HSE06-D3(BJ)//r2SCAN+rVV10 gives the reaction O-[C8H11O2Si]* + Ru(EtCp)2 → O-Ru(EtCp)* + [C8H11O2Si]EtCp (Ru(EtCp)2 = bis(ethylcyclopentadienyl)ruthenium) at a full inhibitor layer of trimethoxy(phenyl)silane (bound by SiPh(OMe)3 + H* → SiC8H11O2* + CH4O; 2.1 per nm²), less one molecule per cell, on a-SiO2 with a surface OH coverage of 4.1 per nm² (1.45 nm² periodic slab model) (remark: not checked against measurements; a higher saddle may lie on the way; from a constrained structure, not a true saddle; one patch of a glass that a learned potential made; the reference layer relaxed to a lower form; the slab has a lower form) a transition-state energy (relative to the separated reactants) of 4.01 eV and an activation barrier (from the adsorbed state) of 5.06 eV.